Calculated properties

NiSi-on-NiSi(111) thermal ALD (Ni/Si-terminated surface) with Ni(EtCp)2, Si₂Cl₆ and H₂ dosed in that order, doses: 10 Pa for 2 s then 100 Pa for 10 s then 100 Pa for 10 s, with 5 s purges
functional: a mean-field microkinetic model on RPBE//rev-vdW-DF2 (worse than guessing on published processes)
remark: this model missed its lab check; growth from the precursor alone may be false; the model has no sink for the precursor's carbon, so any that stays limits growth; no growth of NiSi; that may be false, as this functional puts deposition too far uphill
net Ni gain per ALD cycle at a substrate temperature of 100 °C: 0.00 atoms/nm²
net Si gain per ALD cycle at a substrate temperature of 100 °C: 0.00 atoms/nm²
net Ni gain per ALD cycle at a substrate temperature of 200 °C: 0.00 atoms/nm²
net Si gain per ALD cycle at a substrate temperature of 200 °C: 0.00 atoms/nm²
net Ni gain per ALD cycle at a substrate temperature of 300 °C: 0.00 atoms/nm²
net Si gain per ALD cycle at a substrate temperature of 300 °C: 0.00 atoms/nm²